amorphous InGaZnO_x (In/Ga/Zn molar ratio 2/3/1), O atom (bonded to 1 In, 1 Ga and 1 Zn at 1.82 to 2.10 Å), defect-free, quenched sample 1
functional: r2SCAN
remark: such values missed their lab check; a learned potential made the glass
oxygen-17 quadrupolar coupling C_Q: 3.83 MHz
quadrupole asymmetry parameter η: 0.81

amorphous In-Ga-Zn oxide (In:Ga:Zn = 2:2:1), Ga atom (bonded to 5 O at 1.93 to 1.96 Å), defect-free, quenched sample 8
functional: r2SCAN
remark: such values missed their lab check; a learned potential made the glass
⁷¹Ga quadrupolar coupling constant C_Q: 20.7 MHz
quadrupole asymmetry parameter η: 0.12

a-InZnO (In:Zn = 2:1), In atom (bonded to 5 O; to 6 O without the defect; 2.18 Å from the defect) at an O vacancy (charge +2; the missing O was bonded to 3 In and 1 Zn; nearest metals In at 2.1 Å, In at 2.2 Å, Zn at 2.3 Å, In at 2.7 Å and Zn at 3.2 Å)
functional: r2SCAN
remark: not checked against measurements; a learned potential made the glass; includes a lasting rearrangement of the glass; without the cell's charged background, about 0.2 eV higher per unit of positive charge; with the core hole its sign may differ
initial-state In 1s binding energy relative to the average for indium in the defect-free film: 0.03 eV
In 1s binding energy shift in the initial-state approximation, relative to the same atom without the defect: 0.36 eV

the aqueous cleavage of the Si-N bond of Si(OSiH3)(NH2)2-NHSiH3 (a cluster model of silicon oxynitride) by HF2⁻, 3 further explicit waters, etchant at 1 mol/L, associative path
functional: PBE0-D3(BJ)/SMD//B3LYP-D4
remark: this method missed its lab check; probably overstates the barrier, as another protonated group would leave first; ωB97M-V's Si-N barriers are far below those from measured etch rates
ΔG‡ at 25 °C (maximum rise in G from the reactants or any prior minimum): 78.0 kJ/mol
common logarithm of the transition-state theory (TST) rate per bond per second in 1 molar etchant at 25 °C: -0.9

HF<sub>2</sub>⁻ attack on a GeH<sub>3</sub>-SnH<sub>3</sub> cluster representing GeSn with Ge–Sn bond rupture in aqueous medium, 3 further explicit waters, etchant at 1 mol/L, direct path with no adduct
functional: ωB97M-V/C-PCM//B3LYP-D4
remark: this method missed its lab check
ΔG‡ at 25 °C (maximum rise in G from the reactants or any prior minimum): 125.0 kJ/mol
common logarithm of the transition-state theory (TST) rate per bond per second in 1 molar etchant at 25 °C: -9.1

Li + Ni system (two neutral atoms in free space), lowest electronic state found
functional: scalar-relativistic r²SCAN
energy of the HOMO with the atoms 0.07 Å apart: -3.53 eV
energy of the HOMO with the atoms 0.1 Å apart: -3.39 eV
energy of the HOMO with the atoms 0.125 Å apart: -3.32 eV
energy of the HOMO with the atoms 0.15 Å apart: -3.29 eV
energy of the HOMO with the atoms 0.2 Å apart: -3.27 eV
energy of the HOMO with the atoms 0.25 Å apart: -3.28 eV

transition state for the gas-phase ligand-exchange reaction NbF<sub>5</sub> + SiH(CH<sub>3</sub>)<sub>3</sub> → NbHF<sub>4</sub> + SiF(CH<sub>3</sub>)<sub>3</sub>, singlet path
functional: ωB97X-D3(BJ)
d(Nb–F) of the breaking bond: 2.06 Å
order of the breaking niobium-fluorine bond from Mayer analysis: 0.43
d(Si–H) of the breaking bond: 1.76 Å
order of the breaking silicon-hydrogen bond from Mayer analysis: 0.33
forming Nb–H bond length: 1.83 Å
Mayer bond index for the forming Nb-H bond: 0.60

Ar + Ta system (two neutral atoms in free space), lowest electronic state found, relative to the separate atoms
functional: scalar-relativistic PBE0
remark: not checked against measurements
potential energy of interaction with the atoms 0.7 Å apart: 574.8 eV
potential energy of interaction with the atoms 0.8 Å apart: 352.4 eV
potential energy of interaction with the atoms 0.9 Å apart: 220.1 eV

a free-standing (001) film of 6 cation layers cut from polar orthorhombic (Pca21) ZrO2, polar axis c, 1×2 cell, with 1 × (O²⁻ added on the positive face and O²⁻ taken off on the negative face) per 53 Å² cell
functional: PBEsol on r²SCAN+rVV10 geometries
remark: not checked against measurements; rough, as the bare film leaves this phase
E(film with charges on its faces) − E(bare film), per charge pair: 1.371 eV

AlMe3 adsorbed on Ru(0001), with a quarter layer of O in hcp hollows (2×2), coverage 0.99 per nm², reacted: split into AlC2H6 (on O and Ru) and CH3 (on Ru), 1 Al-C bond opened
functional: rev-vdW-DF2
remark: not checked against measurements; counts from the monomer, though the vapour can be largely dimers; other products may be lower
adsorption energy with surface reaction, referenced to the gas-phase molecule (exothermic negative): -2.00 eV

reaction cyclo[CCHCHCHCH]* → CHCHCHCHC* on Ni/Si-terminated NiSi(010) (axes b < a < c)
functional: r²SCAN+rVV10//rev-vdW-DF2
remark: not checked against measurements; the surface itself rearranges
ΔE of reaction with adsorbates at infinite separation: -0.38 eV

the aqueous cleavage of the Sn-O bond of Sn(CH3)(OH)2-OSn(OH)2CH3 (a cluster model of a tin-oxo resist) by water, 3 further explicit waters, in pure water, hydrolysis
functional: B3LYP-D4/C-PCM
remark: this method missed its lab check; the metal has fewer neighbors than in many solids, so may react far more easily than its film; the metal may hold too few waters; ωB97M-V's barriers on metals are below measured ones; forms with a further bridge, which can be much lower, were left out
free energy difference at 25 °C between the two points that fix the ωB97M-V barrier (upper minus lower): 14.3 kJ/mol

gas-phase dissociative electron attachment e⁻ + AlMe2(CH2tBu) → AlMe2⁻ + CH2tBu
functional: ωB97M-V//ωB97X-D3(BJ)
remark: not checked against measurements
thermodynamic threshold (T = 0 K): 2.56 eV

tetragonal (P42/nmc) HfO2 with Y on 6.25% of the cation sites and compensating vacancies on 1.56% of the O sites, clamped to the polar phase's (001) plane at +3% biaxial strain, in its own lowest orientation, one quasi-random Hf30Y2O63 cell
functional: LDA
remark: the same calculation in r2SCAN+rVV10 missed its lab check; the tetragonal cell is distorted, and is tetragonal only on average
ε<sub>r</sub>^S (static, mean): 25.9
out-of-plane static permittivity at fixed strain, fourfold axis in plane: 26.3
smallest principal component of the clamped static dielectric tensor: 17.8
median principal value of the static relative permittivity tensor, constant strain: 26.2
highest principal component of the static clamped-strain permittivity: 33.7

the reaction cyclo[CH2CH2CH2CH2CH]* → cyclo[CH2CH2CH2CHCH]* + H* on Si-terminated HfSi(210) (axes b < c < a)
functional: r²SCAN+rVV10//rev-vdW-DF2
remark: not checked against measurements
ΔE of reaction with adsorbates at infinite separation: 0.11 eV

gas-phase reaction Sb(NEtMe)3 → Sb(NHMe)(NEtMe)2 + C2H4
functional: PBE0-D3(BJ)
imaginary frequency of the transition state (absolute value): 875 1/cm
TS C-H bond distance (cleaving bond): 1.735 Å
TS N-C bond distance (cleaving bond): 1.536 Å
r‡(N···H), forming: 1.133 Å

gaseous LaMe, name: methyllanthanum
functional: binary-encounter-Bethe (BEB) theory on Hartree-Fock orbitals with an ωB97M-V threshold
remark: not checked against measurements; its ionization threshold is unsure; Hartree-Fock's electronic state may differ from DFT's
total electron ionization (EI) cross-section maximum: 11.8 Å²
electron impact energy at maximum σ<sub>ion</sub>: 46 eV

a-Si<sub>3</sub>N<sub>4</sub> with 4.3 NH<sub>2</sub>/nm² and 4.3 NH/nm², reaction [C2H4S2]H* + MoCl5 → [C2H4S2]MoCl4* + HCl at a full inhibitor layer of 1,2-ethanedithiol (bound by ethanedithiol + NH2* → C2H5S2* + NH3; 3.4 per nm²), 1.16 nm² cell, gas at 10 Pa
functional: transition-state theory on optB88-vdW//r²SCAN+rVV10
remark: not checked against measurements; its edge-sharing tetrahedra may be unusually reactive; one patch of a glass that a learned potential made; the reference layer relaxed to a lower form; the slab has a lower form; with estimated vibrations
log10 of the site-normalised net rate (s⁻¹) at 250 °C, parallel reactions not considered: 3.1
log10 of the site-normalised net rate (s⁻¹) at 400 °C, parallel reactions not considered: 2.2
log10 of the site-normalised net rate (s⁻¹) at 550 °C, parallel reactions not considered: 1.7

T-phase (P42/nmc) Hf<sub>0.5</sub>Zr<sub>0.5</sub>O<sub>2</sub> (112) film with 8 layers of metal ions and vacuum on both sides, indexed on a 3.6 × 3.6 × 5.2 Å cell, Hf and Zr in alternate planes, at -1.5% biaxial strain, bare
functional: one-shot HSE06 on r²SCAN+rVV10 orbitals and geometries
remark: not checked against measurements; the k-mesh can miss a band edge
IP (surface with the higher vacuum level): 6.74 eV
IP (surface with the lower vacuum level): 6.68 eV
χ (face with higher E<sub>vac</sub>): 2.10 eV
electron affinity (EA) on the lower-vacuum-level side: 2.04 eV
computed bandgap energy (counting any surface states): 4.64 eV

the reaction MoO2N* → MoON* + O* on Mo/N-terminated β-Mo2N(001)
functional: harmonic transition-state theory on rev-vdW-DF2
remark: this method missed its lab check on barriers
log10 of the forward rate constant in s⁻¹ at 200 °C: 1.3
log10 of the forward rate constant in s⁻¹ at 300 °C: 3.3
log10 of the forward rate constant in s⁻¹ at 400 °C: 4.8
log10 k<sub>b</sub> (s⁻¹ per site, unit coverages) at 300 °C: 9.6

the gas-phase protolysis Ru(C2H5)Cp(CO)2 + HCOOH → Ru(HCOO)Cp(CO)2 + C2H6
functional: PW6B95-D3(BJ) on a saddle from the learned potential OrbMol-v2
remark: not checked against measurements; DFT didn't confirm this saddle
saddle-point electronic energy relative to the reactant asymptote on the singlet PES (step 2 of 2): 95.6 kJ/mol

bare Mo(110), bis(ethylbenzene)molybdenum adsorbed on a full inhibitor layer of ethanol (bound by EtOH → C2H5O* + ½ H2; 5.9 per nm²), less one molecule per cell,, 1.54 nm² cell, gas at 10 Pa
functional: transition-state theory on optB88-vdW//r²SCAN+rVV10
remark: not checked against measurements; the reference layer relaxed to a lower form; with estimated vibrations
log10 of the fractional coverage of physisorbed or chemisorbed intact molecules in equilibrium with the gas at 250 °C, not counting reactions: -6.5

H + Fe system (two neutral atoms in free space), lowest electronic state found, relative to the separate atoms
functional: scalar-relativistic ωB97M-V
remark: not checked against measurements
potential energy of interaction with the atoms 0.05 Å apart: 5224.6 eV
potential energy of interaction with the atoms 0.07 Å apart: 3309.6 eV
potential energy of interaction with the atoms 0.1 Å apart: 1961.6 eV
potential energy of interaction with the atoms 0.125 Å apart: 1385.5 eV
potential energy of interaction with the atoms 0.15 Å apart: 1029.2 eV
potential energy of interaction with the atoms 0.2 Å apart: 618.9 eV

a shorted capacitor of tetragonal (P4mm) BaTiO3 (001) between SrO-ended SrIrO3(001) electrodes, 17 cation planes thick, ending in TiO2, cubic perovskite SrIrO3 strained to fit the film, abrupt single-domain model
functional: PBEsol with a finer k-mesh on r²SCAN+rVV10 geometries
remark: the same calculation in r2SCAN+rVV10 missed its lab check; a band edge may be pinned at the Fermi level; includes any change in the interface's bonding
Φ<sub>n</sub>(P away from electrode) − Φ<sub>n</sub>(P toward electrode): 0.57 eV

CoAl (space group Pm-3m), free-standing 0.4 nm thick (110) film, 2 atomic layers
functional: PBEsol
remark: functionals differ widely on its moments
DOS at E<sub>F</sub>: 1.56 states/(eV atom)

bixbyite In<sub>2</sub>O<sub>3</sub> (space group Ia-3), O-Si pair (O<sub>i</sub>–Si<sub>In</sub>), charge +2, spin 1/2, on the In site with 6 O at a mean 2.19 Å, about C1 symmetry, nucleus: Si with 6 O at 1.73 to 1.92 Å, part of the defect, 1.87 Å from the atom with the most spin
functional: DD-PBE0 on HSE06 geometries
local spin population from Voronoi analysis: -0.007 electrons

CH2CCHCCH2 adsorbed on Sc/Si-terminated ScSi(010) (axes c < a < b)
functional: rev-vdW-DF2
q<sub>ads</sub> (Bader): -3.48 e
ΔΦ upon adsorption (1 adsorbate per 1.16 nm²): 0.25 eV
wavenumber of the stiffest harmonic adsorbate mode: 2957 1/cm

cubic Y<sub>2</sub>O<sub>3</sub> (space group Ia-3), interstitial As diffusion, path: the lowest for long-range travel, charge -1
functional: r2SCAN
remark: a rival form or path lies close; not checked against measurements
energy barrier to migration with the cell volume changed hydrostatically by -1.5%: 1.129 eV
lowest migration barrier over all orientations under -2% biaxial strain in the (001) plane: 1.075 eV
lowest migration barrier over all orientations under +2% biaxial strain in the (001) plane: 1.003 eV
minimum hopping barrier among orientations at ε = -1% under uniaxial stress σ ∥ [110]: 1.104 eV
minimum hopping barrier among orientations at ε = +1% under uniaxial stress σ ∥ [110]: 1.102 eV

interstitial O in a stack of amorphous Al<sub>2</sub>O<sub>3</sub> between Mo(110) electrodes with 6.2 more O per nm², 1.1 Å from the electrode's outer plane at interface 2, 8.9×10¹³ per cm²
functional: PBEsol
remark: one site in one model; only its sign was checked against measurements
electron Schottky barrier shift (positive if the effective work function rises): 0.38 eV

alpha-quartz SiO2 (space group P3221), interstitial O, in its lowest form at each charge
functional: DD-r²SCAN
remark: not checked against measurements
relaxation volume in charge state 0: 15.7 Å^3
dE_f/dε for biaxial strain in the (001) plane, tension positive, q = 0: -35 meV/%
strain derivative of the defect formation energy for uniaxial stress along [100] (tensile strain positive), charge state 0, minimum over defect orientations: -16 meV/%
maximum ∂E<sub>form</sub>/∂ε over orientations, uniaxial tension along [100] with lateral relaxation, charge state 0: -13 meV/%

monoclinic Ga<sub>2</sub>O<sub>3</sub>, substitutional Be impurity at the Ga site, tetrahedral Ga site, charge -1, no free-carrier scattering, 1e20 defects/cm³, 300 K, relaxation-time approximation
functional: HSE06 (partly with r²SCAN force constants) + T-matrix and Boltzmann transport
remark: the same calculation in r2SCAN missed its lab check on dopants that give free carriers; the defect's scattering is probably a little low; the change in the bonds probably reaches beyond the atoms calculated
upper cutoff frequency for 50% of the cumulative phonon thermal conductivity: 2.2 THz
phonon mean free path (MFP) at which cumulative κ reaches 50% of the total: 78 nm

InGaZnO<sub>4</sub> in a low-density amorphous state at 5.53 g/cm³, O atom (bonded to 1 Ga and 3 Zn at 1.93 to 2.02 Å), defect-free, quenched sample 7
functional: r²SCAN with semicore states
remark: such values missed their lab check; a learned potential made the glass
oxygen-17 quadrupolar coupling C_Q: 2.20 MHz